Simulation summary

Task: estimate the PBE with spin-orbit coupling, by independent particles and with the shift to HSE06's gap, at long wavelengths result for Li₂SrSnS₄ (I4̄2m, tetragonal) (gap: HSE06, wavelength: 589, thickness: 500).
Answer: long-wavelength refractive index (IPA + SOC) 2.25 and long-wavelength birefringence in the independent-particle approximation with spin-orbit coupling 0.044